formula	space group	theory	mixing enthalpy with respect to Cm InGa4P4Sb and Cm InGa4N4Sb [meV per atom]
monoclinic InGa4PN3Sb	Cm, #8	DFT (PBEsol)	64.96